{"compound": "antipolar orthorhombic (Pbca) HfO2 with Y on 6.25% of the cation sites and compensating vacancies on 1.56% of the O sites", "system": "clamped to the polar phase's (111) plane at -1% biaxial strain, in its own lowest orientation, one quasi-random Hf30Y2O63 cell", "method": "DFT (PBEsol)", "remark": "not checked against measurements", "minimum pseudocubic lattice parameter [angstrom]": 5.015, "intermediate axis length of the pseudocubic unit cell [angstrom]": 5.051, "largest pseudocubic lattice parameter [angstrom]": 5.204}
{"compound": "initially clean W(110) with 14.2 F atoms added per nm²", "system": "recoil ejection of F from the surface, kick along the outward normal to the F atom, which has 2 F-W bonds to the surface and is outermost, 0.85 nm² cell at 0 K, one trajectory after a recoil of 5.66 eV", "method": "r²SCAN molecular dynamics", "increase in potential energy at t = 7.38 fs [eV]": 1.22, "increase in potential energy at t = 16.2 fs [eV]": 2.82, "increase in potential energy at t = 25.38 fs [eV]": 3.79, "increase in potential energy at t = 39.2 fs [eV]": 4.39, "increase in potential energy at t = 55.61 fs [eV]": 4.58}
{"compound": "α-cristobalite SiO2(101) with 4.9 single silanols per nm²", "system": "band of the rock of CH3 bonded to N (mixed with the antisymmetric deformation of CH3 bonded to N; the highest in wavenumber of 3 such; 3 modes per cell) at the reacting site after the step B-O-H* + Hf(NMe2)4 → B-O-Hf(NMe2)3* + HNMe2 (earlier: BCl3 binds at O-H and loses Cl as HCl, then H2O replaces the grafted group's Cl with OH, releasing HCl (twice)), 1.6 nm² cell", "method": "r²SCAN+rVV10", "remark": "such values missed their lab check in r2SCAN+rVV10; the product may have lower forms", "intensity-weighted mean harmonic frequency [1/cm]": 1274}
{"compound": "dissociation of adsorbed H₂O₂ into 2 OH* on Mo(110) precovered with 2.3 EtCp nm⁻²", "system": "1.75 nm² cell", "method": "optB88-vdW//rev-vdW-DF2", "remark": "the same calculation in rev-vdW-DF2 missed its lab check on clean surfaces' barriers; an adsorbed state may be short-lived; no saddle, as the path falls straight to the products", "barrier along the proposed path, relative to the adsorbed reactant [eV]": 0.01}
{"compound": "zinc blende ZnO with Li on 4.17% of the cation sites and Sc on 4.17% of the cation sites", "system": "stress-free, one quasi-random Zn44Li2Sc2O48 cell", "method": "r²SCAN+rVV10", "mean atomic charge of Zn from Bader analysis [e]": 1.28, "mean atomic charge of Sc from Bader analysis [e]": 2.01, "mean atomic charge of Li from Bader analysis [e]": 0.89, "mean atomic charge of O from Bader analysis [e]": -1.29}
{"compound": "rocksalt MgO/ZnO (110) superlattice", "system": "2 and 1 cation planes in turn, stress-free, space group Immm, pseudocubic axes a ≤ b", "method": "DFT-LDA", "remark": "not checked against measurements", "a-axis length [angstrom]": 4.182, "unit-cell edge length b [angstrom]": 4.182, "lattice parameter c [angstrom]": 4.178, "cell volume divided by the number of formula units [Å^3]": 18.26, "maximum deviation of the cell angles from 90° [deg]": 0.2}
{"compound": "clean GaAs(001)-β2(2×4)", "system": "reaction AsH2C(CH3)3(g) → AsHC(CH3)3* + H* (dissociative adsorption) at the two atoms of one dimer (bare As and bare As), the dimer is a top one, 2.55 nm² cell", "method": "rev-vdW-DF2//r²SCAN+rVV10", "remark": "not checked against measurements; the adsorbed state is at another site", "ΔE_ads before reaction (negative if bound) [eV]": -0.93}
{"compound": "reaction Al(MeCp)Cl* → Al(MeCp)* + Cl* on Al-terminated D023-ZrAl3(110)", "method": "RPBE//rev-vdW-DF2", "activation energy from the adsorbed reactant [eV]": 0.05}